{"formula": "HgAsP", "sg": "P3m1", "case": "holes", "xc": "r2SCAN with spin–orbit coupling", "remark": "The undoped crystal's own electrons and holes change the coefficient by 10 μV/K or more up to 10¹⁹ per cm³ at 600 K and up to 10¹⁹ at 900 K, and the second set's often at heavier doping and lower temperature too. Those values, of which some even have their sign reversed, hang on the gap, and on giving electrons and holes the same relaxation time. r2SCAN usually makes a gap too narrow. HSE06 gives these bands a gap of 0.61 eV", "S at carrier concentration 1e+18 cm⁻³ and T = 300 K [μV K⁻¹]": 545, "S at carrier concentration 1e+19 cm⁻³ and T = 300 K [μV K⁻¹]": 347, "S at carrier concentration 1e+20 cm⁻³ and T = 300 K [μV K⁻¹]": 153, "S at carrier concentration 1e+21 cm⁻³ and T = 300 K [μV K⁻¹]": 35}